First-principles data

r2SCAN+rVV10 predicts that a free-standing (010) slab of polar orthorhombic (Pca21) ZrO$_2$ with 5 cation layers (bulk polarization along c, pristine surfaces) (remark: not checked against measurements; it may have no barrier to the lower form; only metastable) has a spacing between cation layers 1 and 2 (counted from the face with the higher vacuum level) of 2.603 Å, a spacing between cation layers 2 and 3 (counted from the face with the higher vacuum level) of 2.663 Å, a spacing between cation layers 3 and 4 (counted from the face with the higher vacuum level) of 2.548 Å and a spacing between cation layers 4 and 5 (counted from the face with the higher vacuum level) of 2.663 Å.
r2SCAN+rVV10 gives a free-standing (111) film of 5 cation layers cut from cubic P-43m HfO2 (at -4.5% biaxial strain, bare, held to its symmetry) (remark: not checked against measurements; keeps its phase only while its symmetry is held) a spacing between cation layers 1 and 2 (counted from the polarization's positive face) of 3.072 Å, a spacing between cation layers 2 and 3 (counted from the polarization's positive face) of 3.143 Å, a spacing between cation layers 3 and 4 (counted from the polarization's positive face) of 3.144 Å and a spacing between cation layers 4 and 5 (counted from the polarization's positive face) of 3.136 Å.
r2SCAN+rVV10 predicts that a free-standing Hf$_{0.5}$Zr$_{0.5}$O$_2$ slab (parent phase: monoclinic P21/c, orientation: (010), cation layers: 4) (interleaved Hf and Zr atomic planes, adsorbate-free) (remark: not checked against measurements; the film left that phase as it relaxed, and what it became depends on the search) has a spacing between cation layers 1 and 2 (counted from the surface, mean of both faces) of 2.401 Å and a spacing between cation layers 2 and 3 (counted from the surface, mean of both faces) of 2.734 Å.